Calculated properties

ScI3 (P63/mmc) by r2SCAN+rVV10 → highest hole effective mass in any crystal direction 7.38 m_0, VB1–VB2 splitting at the VBM 0.81 eV, smallest vertical gap to the next band up among states near the conduction band edge 0.07 eV, minimum VB1–VB2 splitting over states near the VBM 0.18 eV
SrCaNH (F$\bar{4}$3m) by HSE → calculated bandgap energy 2.37 eV
hydrogen chloride (P2$_{1}$3) by r2SCAN+D4 → calculated smallest direct band-gap energy E$_{g}$,dir 6.38 eV
YZnON (P3m1) by r²SCAN → mass density 5.73 g cm⁻³, formation energy with respect to competing phases 65 meV per atom, atomization energy per atom 5.22 eV/atom
Li5Pb2 (R-3m) by r²SCAN → atomic volume 19.1 Å^3/atom
SrPd$_{2}$In$_{2}$ (I4/mmm) by r²SCAN → solar-weighted absorptance of a planar surface 32 %, −ε$_{1}$/ε$_{2}$ at 633 nm 0.95, reflectance R at λ = 633 nm 69 %, T$_{vis}$ (daylight, 10 nm thick film) 47 %
Li$_{3}$AuS$_{2}$ (Ibam) by r2SCAN+D4 → minimum VB1–VB2 splitting over states near the VBM 0.34 eV, minimum eigenvalue of the hole effective-mass tensor 0.21 m_0, highest hole effective mass in any crystal direction 1.30 m_0, VB1–VB2 splitting at the VBM 0.42 eV, limited electron DOS mass 0.62 m_0
Ta$_{9}$O$_{21}$(PO$_{4}$) (I$\bar{4}$) by r²SCAN → high-frequency dielectric constant ε$_{∞}$ 4.46, minimum optical vibrational frequency 15 cm⁻¹, frequency of the highest optical mode at the Γ point (LO–TO splitting included) 1119 cm⁻¹, maximum refractive index n over all polarization directions 2.12, largest principal value of Z*(Ta) 9.86 e
fluorite-type scandium dihydride (Fm$\bar{3}$m) by the RPA on formation and cohesion (on PBE's orbitals) → formation energy from exact exchange plus RPA correlation (EXX+RPA) -0.68 eV/atom, atomisation energy per atom within the random phase approximation (RPA) 3.46 eV/atom; vs measured: formation enthalpy -0.691 eV/atom
NaCuZnTe2 (I-4m2) by r2SCAN+rVV10 (remark: without LO-TO splitting) → highest optical phonon frequency at Γ 193 cm⁻¹
germanium dioxide (I$\bar{4}$2d), gap: G0W0 by the Bethe-Salpeter equation (on r2SCAN's bands, from G0W0's gap) → calculated optical gap (first bright exciton, based on the G₀W₀ band gap) 6.29 eV
CuZn$_{5}$ (Cmmm) by r²SCAN → atomic volume 13.5 Å^3/atom
ScAl$_{3}$O$_{6}$ (C222) by r²SCAN → atomic volume 13.8 Å^3/atom
cotunnite-type strontium chloride by HSE → calculated smallest direct band-gap energy E$_{g}$,dir 6.73 eV; vs measured: SrCl2 (Fm-3m): band gap 7.5 eV
Ce1 Cl2 F6 (Immm) by r2SCAN+rVV10 → formation energy from the elements -2.35 eV/atom
LaTiNbO$_{6}$ (Pna2$_{1}$) by r2SCANh → calculated bandgap energy 4.24 eV
KCdAs (P4/nmm) by r²SCAN → mass density 4.54 g cm⁻³, formation energy with respect to competing phases -102 meV per atom, atomization energy per atom 2.16 eV/atom
phosphorus oxynitride (I2$_{1}$2$_{1}$2$_{1}$) by HSE → calculated bandgap energy 6.69 eV
Ni$_{2}$PdSi (I4/mcm) by GGA-PBE → formation energy from the elements -0.43 eV/atom
MgCd$_{3}$Se$_{4}$ (I$\bar{4}$2m) by r2SCAN with independent particles and rev-vdW-DF2's gap, where absorption reaches 1 per μm → threshold energy hν for an absorption coefficient of 1 per micron 0.99 eV
Lu$_{3}$In (Pm$\bar{3}$m) by r2SCAN, from the optical spectrum → ω$_{p}$,intra 3.91 eV
CdSn$_{9}$Sb$_{2}$O$_{24}$ (P2) by r²SCAN → formation energy from the elements -1.76 eV/atom
Li$_{2}$SnBi (P4/mmm) by r2SCAN+rVV10 → width of the photon-energy interval showing hyperbolic behaviour 0.86 eV, CIELAB chroma 18, lightness in CIE L*a*b* colour space 94, a* value -2, b* 18, lowest plasma energy E$_{p}$ over electric-field directions 6.17 eV
Na2LiCoF6 (I4/m) by r2SCAN+U → atomic volume 10.5 Å^3/atom